{"compound": "triclinic HgPSe2S", "space_group": "P-1, no. 2", "method": "rev-vdW-DF2", "E_form [eV per atom]": -0.13}
{"compound": "trigonal Lu2SbI2", "space_group": "P-3m1, no. 164", "method": "r2SCAN+rVV10", "average volume per atom [Å³/atom]": 32.5}
{"compound": "hexagonal LaPO4", "expt.": "LaPO4 (P21/c): band gap 8.7 eV", "method": "HSE06 hybrid DFT", "calculated smallest direct band-gap energy E_g,dir [eV]": 7.04}
{"compound": "cubic Mn2RuRh", "space_group": "Fm-3m, no. 225", "method": "r2SCAN meta-GGA", "calculated density [g/cm³]": 9.56, "E_coh [eV per atom]": 4.80, "density of states at the Fermi energy [per eV per atom]": 0.60}
{"compound": "tetragonal Zr2Ru2SbTe", "space_group": "P-4m2, no. 115", "method": "r2SCAN meta-GGA", "average volume per atom [Å³/atom]": 20.9}
{"compound": "rhombohedral Ti2Te3", "space_group": "R3m, no. 160", "method": "r2SCAN+D4", "remark": "the magnetic order is undecided", "maximum local magnetic moment [Bohr magnetons]": 0.90, "volume magnetization μ_0M [T]": 0.18, "magnitude of the spin polarization at the Fermi level [%]": 81, "energy advantage of parallel spin alignment over the best alternative arrangement [meV per magnetic atom]": 2.2}
{"compound": "cubic ScZrTc2", "space_group": "Fm-3m, no. 225", "method": "r2SCAN meta-GGA", "calculated density [g/cm³]": 8.01, "energy above the convex hull of competing phases [meV per atom]": 109, "E_coh [eV per atom]": 5.78, "density of states at the Fermi energy [per eV per atom]": 0.95}
{"compound": "cubic Cd3PbO", "space_group": "Pm-3m, no. 221", "method": "r2SCAN+rVV10", "calculated density [g/cm³]": 9.17, "energy above the convex hull of competing phases [meV per atom]": 309, "E_coh [eV per atom]": 2.20, "density of states at the Fermi energy [per eV per atom]": 0.36}
{"compound": "cubic SnGe2N4", "space_group": "Fd-3m, no. 227", "method": "r2SCAN, of the electrons alone, at long wavelengths", "index of refraction": 2.623, "birefringence magnitude": 0.000}
{"compound": "hexagonal NaLiBa2Bi2", "space_group": "P-6m2, no. 187", "method": "r2SCAN+rVV10", "calculated density [g/cm³]": 5.77, "energy above the convex hull of competing phases [meV per atom]": 35, "E_coh [eV per atom]": 3.02}
{"compound": "CsGaTeSe", "space_group": "C2/m", "method": "DD-r2SCANH with spin-orbit coupling", "offset of the lowest direct gap above the band gap computed with DD-r²SCANH [eV]": 0.46}
{"compound": "rhombohedral Ba3(CN2)Cl4", "space_group": "R-3m, no. 166", "method": "r2SCAN+rVV10", "average volume per atom [Å³/atom]": 27.4}
{"compound": "monoclinic CsNaI2F4", "space_group": "C2/c, no. 15", "method": "r2SCAN+rVV10", "net spin moment [μB per atom]": 0.00}
{"compound": "monoclinic La2Be2O5", "space_group": "C2/c, no. 15", "method": "r2SCAN meta-GGA", "remark": "without LO-TO splitting", "maximum zone-center phonon frequency (no LO-TO splitting) [cm^-1]": 831}
{"compound": "Tm3W2O3S4Cl3", "space_group": "P3", "method": "vdW-DF-cx", "E_form [eV per atom]": -2.35}
{"compound": "rhombohedral Li4SrAs2", "space_group": "R-3m, no. 166", "method": "r2SCAN+rVV10", "calculated E_P at the smallest direct gap [eV]": 1.48, "calculated absorption onset relative to the band gap [eV]": 1.02}